First-principles data

| Crystal | System | Functional | Remark | Infrared intensity (per cell, field normal to the surface) [km/mol] |
|---|---|---|---|---|
| α-quartz SiO₂(0001) (9.7 geminal silanols nm⁻²) | band of the antisymmetric Hf-Cl stretch of Cl bonded to Hf (2 modes per cell) at the reacting site after the step O-H* + HfCl4 → O-HfCl3* + HCl, lateral cell size 1.4 nm² | r²SCAN+rVV10 | not checked against measurements; the product may have lower forms; less sure, as it couples to atoms that were held | 19 |